crystal	space group	method	result
Hf-Zr-Pd-Au compound HfZrPdAu	P4mm, #99	r²SCAN	reflectance (450 nm) 51 %; reflectance (550 nm) 49 %; reflectance (633 nm) 44 %; reflectance (650 nm) 45 %
K<sub>2</sub>TcI<sub>4</sub>Br<sub>2</sub>	C2/m, #12	r²SCAN+rVV10	net moment 0.00 μB per atom